melt-quenched amorphous La0.5Nb0.25Ta0.25O2; r2SCAN (remark: a learned potential made the glass); low-frequency dielectric constant 20.608
melt-quenched amorphous Al0.75B0.25Ox; r2SCAN (remark: a learned potential made the glass); low-frequency dielectric constant 6.708
amorphous Si56Zr22Ge13Al9 oxide; r2SCAN (remark: a learned potential made the glass); low-frequency dielectric constant 6.604
melt-quenched amorphous Hf0.55Al0.27Si0.18O1.86; r2SCAN (remark: a learned potential made the glass); low-frequency dielectric constant 12.649
melt-quenched amorphous SiC (atomic ratio Si:C = 50:50, ρ = 2.617 g/cm³); r2SCAN (remark: a learned potential made the glass); low-frequency dielectric constant 12.572
melt-quenched amorphous Se0.82Ge0.13Sb0.05; r2SCAN (remark: a learned potential made the glass); low-frequency dielectric constant 9.492
amorphous Si79H21 at 2.191 g/cm³; r2SCAN (remark: a learned potential made the glass); low-frequency dielectric constant 13.947
melt-quenched amorphous Te0.64Ge0.22Si0.09Sb0.05; r2SCAN (remark: a learned potential made the glass); low-frequency dielectric constant 28.176
amorphous Si72B28 oxide; r2SCAN (remark: a learned potential made the glass); low-frequency dielectric constant 3.754
amorphous B58Si20Al16P6 oxide; r2SCAN (remark: a learned potential made the glass); low-frequency dielectric constant 4.017
melt-quenched amorphous InSnZnOx (In:Sn:Zn = 52:28:20); r2SCAN (remark: a learned potential made the glass); low-frequency dielectric constant 14.471
amorphous In42Zn33Sn25 oxide; r2SCAN (remark: a learned potential made the glass); low-frequency dielectric constant 16.199
melt-quenched amorphous Se0.86As0.08S0.06; r2SCAN (remark: a learned potential made the glass); low-frequency dielectric constant 8.672
amorphous Ta42Hf30Sr15Zr13 oxide; r2SCAN (remark: a learned potential made the glass); low-frequency dielectric constant 17.585
melt-quenched amorphous Hf0.57W0.38La0.05O2.35; r2SCAN (remark: a learned potential made the glass); low-frequency dielectric constant 14.396
melt-quenched amorphous Si0.26Ge0.25Te0.25Se0.24; r2SCAN (remark: a learned potential made the glass); low-frequency dielectric constant 13.645
amorphous Sn34In31Al27Ga8 oxide; r2SCAN (remark: a learned potential made the glass); low-frequency dielectric constant 12.684
melt-quenched amorphous Si0.75Mg0.19Ca0.06O1.75; r2SCAN (remark: a learned potential made the glass); low-frequency dielectric constant 5.357
amorphous Al47Hf27Y20Sc6 oxide; r2SCAN (remark: a learned potential made the glass); low-frequency dielectric constant 15.719
melt-quenched amorphous Al0.55Y0.31Si0.14O1.57; r2SCAN (remark: a learned potential made the glass); low-frequency dielectric constant 10.901
melt-quenched amorphous hafnium aluminum oxynitride (Hf0.51Al0.49O0.99N0.51); r2SCAN (remark: a learned potential made the glass); low-frequency dielectric constant 16.546
melt-quenched amorphous Se0.3Ge0.26Te0.23Sb0.21; r2SCAN (remark: a learned potential made the glass); low-frequency dielectric constant 24.927
melt-quenched amorphous Si0.75Al0.17Ge0.08O1.92; r2SCAN (remark: a learned potential made the glass); low-frequency dielectric constant 4.298
melt-quenched amorphous silicon magnesium oxynitride (Si0.82Mg0.18O0.465N0.903); r2SCAN (remark: a learned potential made the glass); low-frequency dielectric constant 8.539
melt-quenched amorphous Te0.68Ge0.32; r2SCAN (remark: a learned potential made the glass); low-frequency dielectric constant 28.496
melt-quenched amorphous Ge0.43Se0.2Te0.2S0.17; r2SCAN (remark: a learned potential made the glass); low-frequency dielectric constant 17.723
melt-quenched amorphous Si0.72Y0.28O1.86; r2SCAN (remark: a learned potential made the glass); low-frequency dielectric constant 7.260
melt-quenched amorphous silicon aluminum zirconium oxynitride (Si0.6Al0.32Zr0.08O0.718N0.748); r2SCAN (remark: a learned potential made the glass); low-frequency dielectric constant 8.739
melt-quenched amorphous Hf0.37Al0.36Zr0.27O1.82; r2SCAN (remark: a learned potential made the glass); low-frequency dielectric constant 17.653
melt-quenched amorphous Al0.6Si0.32Y0.08O1.66; r2SCAN (remark: a learned potential made the glass); low-frequency dielectric constant 7.532
melt-quenched amorphous Ta0.79Ti0.21O2.4; r2SCAN (remark: a learned potential made the glass); low-frequency dielectric constant 18.710
melt-quenched amorphous As0.43Te0.32Se0.25; r2SCAN (remark: a learned potential made the glass); low-frequency dielectric constant 17.732